With r2SCAN+rVV10, we obtain for AgICl (C2/m) an E_form of -0.39 eV/atom.
Calculations on tetragonal Ti-Nb-Ir compound Ti4Nb4Ir (I4/mmm) with r²SCAN yield a volume of 16.9 Å3/atom.
With r²SCAN, we obtain for monoclinic Y-Pt-Sn compound Y2PtSn2 (C2/m) a net spin moment with SOC of 0.13 μB per formula unit.
With r2SCAN+rVV10, we obtain for CsBeSbTe3 (P21/m) a main component Vzz of the EFG tensor at Cs of -5.64 ×10²¹ V/m², an EFG asymmetry (Cs) of 0.92, a magnitude of the Cs quadrupole coupling constant of 0.468 MHz, a highest-frequency Cs NQR line of 0.091 MHz, a main component Vzz of the EFG tensor at Be of -0.103 ×10²¹ V/m² and an EFG asymmetry (Be) of 0.39.